1. HgCdS2 in Pmn21, S on Hg's site, in the growth that favours it most: r2SCAN+rVV10 with HSE06 band edges (remark: further charges may be stable) formation energy with Fermi level in mid gap 1.61 eV
2. monoclinic bismuth gallium iridium sulfide (BiGaIr2S6) in #11, H interstitial defect (H_i), defect formation energy minimized over growth conditions: r2SCAN with HSE06 band edges formation energy with Fermi level in mid gap 1.54 eV
3. Na$_{2}$PtSe$_{2}$ in Cmc2$_{1}$, N replacing Se, Wyckoff site 4a, (x, y, z) = (0, 0.05, 0.26), atomic chemical potentials minimizing the defect formation energy: r2SCAN with HSE06 band edges formation energy with Fermi level in mid gap 3.31 eV
4. β-tin(II) tetraborate, Cl replacing O, Wyckoff site 2a, (x, y, z) = (0, 0.77, 0.34), atomic chemical potentials minimizing the defect formation energy: r2SCAN with HSE06 band edges (remark: further charges may be stable) formation energy with Fermi level in mid gap 3.72 eV
5. Ag2GeS3 in Cmc21, F on S's site, site 8b at 0.16 0.2 0.39, in the growth that favours it most: r2SCAN with HSE06 band edges formation energy with Fermi level in mid gap 0.69 eV
6. Ba$_{2}$InGaO$_{5}$ in Imma, Sn replacing In, in the growth limit that most favours this defect: r2SCAN with HSE06 band edges formation energy with Fermi level in mid gap -0.47 eV
7. ZnInAlO$_{4}$ in Cmcm, Sn replacing In, in the growth limit that most favours this defect: r2SCAN with HSE06 band edges formation energy with Fermi level in mid gap -0.87 eV
8. HgIn4P4S in R3m, La on Hg's site, in the growth that favours it most: r2SCAN+rVV10 with HSE06 band edges formation energy with Fermi level in mid gap 1.32 eV
9. HgCdTe$_{2}$ in P$\bar{4}$m2, Te-on-Hg antisite defect, in the growth limit that most favours this defect: r2SCAN+rVV10 with HSE06 band edges (remark: further charges may be stable) formation energy with Fermi level in mid gap 1.39 eV
10. YScO2(O2) in Cm, N on O's site, site 2a at 0.78 0 0.66, in equilibrium with the phases into which the crystal would decompose: r2SCAN with HSE06 band edges formation energy with Fermi level in mid gap 4.13 eV
11. CdGaSbSe in R3m, Ga vacancy defect, in the growth limit that most favours this defect: r2SCAN+rVV10 with HSE06 band edges (remark: further charges may be stable) formation energy with Fermi level in mid gap 2.17 eV
12. LaAgOTe in P4/nmm, V on La's site, in the growth that favours it most: r2SCAN with HSE06 band edges (remark: further charges may be stable) formation energy with Fermi level in mid gap 1.22 eV